Computed values

[r²SCAN+SOC] Hf2NbVN4 (Cm): density of states within about 0.4 eV of the Fermi energy = 0.248 states/eV per atom
[DFT (r2SCAN)] Y4AsP2 (P21/m): density of states within about 0.4 eV of the Fermi energy = 0.541 states/eV per atom